DFT results

Task: estimate the r²SCAN+rVV10//rev-vdW-DF2 result for the reaction Ti(C6H6)(NH3)* → Ti(C6H6)(NH2)* + H* on N/Ti-terminated TiN(100) (remark: this method puts whole depositions too far uphill).
Answer: ΔE of reaction with adsorbates at infinite separation -0.75 eV

Task: estimate the HSE06 on r²SCAN geometries result for As on Si's site at the Lomer edge dislocation in Si in Fd3̄m, #227 (Burgers vector 1/2⟨110⟩, line along ⟨110⟩, glide plane (001), core structure: 5/7 ring, one defect per 15.4 Å of line) (remark: not checked against measurements; the crystal between the cell's cores is strongly sheared).
Answer: stable q (core site, EF − EV = Eg/2) 1 e and thermodynamically stable defect charge state in bulk, midgap Fermi level 1 e

Q: What does r2SCAN meta-GGA give for the extrinsic stacking fault on (0001) in Re in P6₃/mmc, #194 (remark: not checked against measurements)?
A: The planar fault energy is 341 mJ/m² and the unrelaxed fault energy is 347 mJ/m².

Q: What does r2SCAN meta-GGA give for H trapped at a vacancy of Ti in TiAl₃ in I4/mmm, #139 (hydrogen with 1 Ti and 3 Al in its coordination shell) (remark: not checked against measurements; a site further from the vacancy may bind it more)?
A: The ZPE-uncorrected E_bind(H_i–vacancy) with attraction taken as positive is -0.07 eV and the ZPE-corrected binding energy of interstitial hydrogen to the vacancy (positive for attraction) is -0.06 eV.

Q: What does ωB97M-V//ωB97X-D3(BJ) give for the gas-phase dissociation ZnMe(SH) → ZnMe + SH (remark: not checked against measurements)?
A: The BDE(0 K) is 3.72 eV.

Q: What does rev-vdW-DF2 give for N₂O adsorbed on the clean Ta(110) surface (associative (non-dissociative) adsorption at 0.81 nm⁻²) (remark: at best metastable, as a reacted form is lower in r2SCAN+rVV10)?
A: The d_min(N_ads-Ta_surf) is 2.08 Å.

Task: estimate the scalar-relativistic PBE0 result for an isolated pair of neutral Mn and Au atoms (lowest electronic state found, relative to the separate atoms) (remark: not checked against measurements).
Answer: interaction energy at a separation of 0.3 Å 10825.7 eV, interaction energy at a separation of 0.35 Å 7178.9 eV, interaction energy at a separation of 0.4 Å 4873.5 eV, interaction energy at a separation of 0.45 Å 3421.4 eV, interaction energy at a separation of 0.5 Å 2470.3 eV and interaction energy at a separation of 0.6 Å 1343.2 eV

Task: estimate the LC-ωPBE-D3(BJ)/SMD//B3LYP-D4 result for the aqueous cleavage of the Si-N bond of Si(OH)3-NH2 (a cluster model of silicon nitride) by water (2 further explicit waters, in pure water, associative path) (remark: this method missed its lab check; the change with temperature is unreliable; ωB97M-V's Si-N barriers are far below those from measured etch rates).
Answer: common logarithm of the transition-state theory (TST) rate per bond per second in pure water at 80 °C 3.3 and common logarithm of the transition-state theory (TST) rate per bond per second in pure water at 160 °C 3.3

Q: What does r2SCAN meta-GGA give for an In atom (bonded to 5 O; 3.27 Å from the defect) at interstitial H (charge -1; as H on metal; nearest metals Zn at 1.6 Å, In at 2.0 Å, Zn at 3.0 Å, Ga at 3.1 Å and Zn at 3.2 Å) in non-crystalline In–Ga–Zn oxide with [In]:[Ga]:[Zn] = 5:1:6 (remark: such values missed their lab check, which had only other elements; a learned potential made the glass; usually not the lowest form at this charge)?
A: The ¹¹⁵In C_Q is 344 MHz and the η (EFG) is 0.72.

Task: estimate the PBEsol ΔSCF on r²SCAN+rVV10 geometries result for an N atom (bonded to 2 C and Si, and to Mo of the surface) of intact adsorbed SiMe3(NEt2) on clean Mo(110) surface (adsorbed at a surface density of 0.89 × 10¹⁴ per cm²) (remark: not checked against measurements).
Answer: core-level N 1s binding-energy shift (relative to N bonded to 2 C and Si in gaseous SiMe3(NEt2), after adding the adsorbate-free surface's work function) 0.60 eV

Task: estimate the r²SCAN ΔSCF on r²SCAN+rVV10 geometries result for a surface O atom (bonded to 3 Ru, and to Hf of the adsorbate; 0.1 Å above the adsorbate-free surface's top heavy atom) beside intact adsorbed HfF4 on (2×2)-O/Ru(0001) (0.25 ML, hcp hollow) (adsorbed at a surface density of 0.99 × 10¹⁴ per cm²) (remark: its lab check passed, but had no case like this).
Answer: O 1s core-level binding energy (CLBE, Fermi-level reference, aligned to one measured peak) 530.50 eV

Q: What does r²SCAN+rVV10//rev-vdW-DF2 give for the splitting of surface-bound NiI into adsorbed nickel and iodine atoms on Ni(111) (remark: the same calculation in rev-vdW-DF2 missed its lab check)?
A: The activation energy (Ea) relative to the adsorbed reactant state is 0.13 eV.